Simulation summary

Task: estimate the DFT (PBEsol) result for Al4Sb3As (P-43m) (remark: doubtful).
Answer: average high-frequency dielectric constant 11.78 and direction-averaged n(0) 3.432

Q: What does DFT (PBE) give for NaLi3I4 (Pm-3m)?
A: The average high-frequency dielectric constant is 3.857, the direction-averaged n(0) is 1.964 and the optical anisotropy Δn (ne − no) is 0.000.